DFT-r2SCAN run on LaTaCuSi in P-1 finished: ρ = 8.35 g/cm3, signed distance to the hull of all other phases (positive above) = 88 meV/atom, energy of cohesion = 5.55 eV atom⁻¹, DOS at EF = 0.56 per eV per atom
r²SCAN+rVV10 run on Sn2GeO4 in P2/c finished: ρ = 5.91 g/cm3, signed distance to the hull of all other phases (positive above) = 70 meV/atom, energy of cohesion = 4.80 eV atom⁻¹
DFT-r2SCAN run on CoNi3Si4 in Pm finished: ρ = 6.11 g/cm3, signed distance to the hull of all other phases (positive above) = 8 meV/atom, energy of cohesion = 5.14 eV atom⁻¹, DOS at EF = 0.25 per eV per atom
DFT-r2SCAN run on Fe7CoRh6 in P4/mmm finished: ρ = 9.64 g/cm3, signed distance to the hull of all other phases (positive above) = 6 meV/atom, energy of cohesion = 5.23 eV atom⁻¹, DOS at EF = 0.79 per eV per atom